Calculated properties

Within B3PW91, InAlP2 (P-4m2) (-3% uniaxial strain along [001]) is found to have a calculated direct gap E_g,dir of 2.944 eV. When Al0.5In0.5P (alloy, F-43m) is measured, the smallest direct gap is 2.61 eV (film, 6e+17 carriers per cm³, p-type cladding layer in laser structure, photoreflectance).
ordered W0.5Mo0.5SSe (P-6m2, no. 187) ((0001) in-plane biaxial strain of +1%) was studied in PBE+D3(BJ) (remark: doubtful), where its average high-frequency dielectric constant equals 13.13.